Cr2W, (001)-oriented film, about 13 Å thick, with V for the outermost Cr
functional: r2SCAN+SOC
remark: doubtful
mean density of states in a window of roughly ±0.2 eV centred on EF: 0.562 states/eV per atom
maximum local spin moment: 1.734 μ_B
magnitude of the largest atomic orbital magnetic moment: 0.065 μ_B

Cu8Se in No. 139
functional: DFT (PBEsol)
compression modulus: 147 GPa

Al5Co2Ti in No. 10
functional: hybrid DFT (HSE06)
V/N: 14 A^3/atom

Zr3Rh2PdAl3 in P-62m, (10-10) surface, 18.5 Å film
functional: MACE-MPA-0 (machine-learned potential)
surface formation energy: 1.8 J/m2

La4BiAsSe2 in P2/m, neutral Bi interstitial, 32-atom cell, from the pure elements
functional: DFT (r2SCAN)
defect formation enthalpy ΔHf: 3.1 eV

AgPd2Sr2 in No. 127
functional: DFT (r2SCAN)
V/N: 25 A^3/atom

BaPPd2 in No. 141, neutral interstitial C, 32-atom cell
functional: DFT (PBEsol)
mean density of states in a window of roughly ±0.4 eV centred on EF: 0.335 states/eV per atom

ordered ZnS0.625Se0.375 in No. 25, Se-site Br (site 2 of 2), 1 in 6
functional: N12
remark: doubtful: it includes the strain energy of another functional's geometry
substitution energy E_sub: 1.8 eV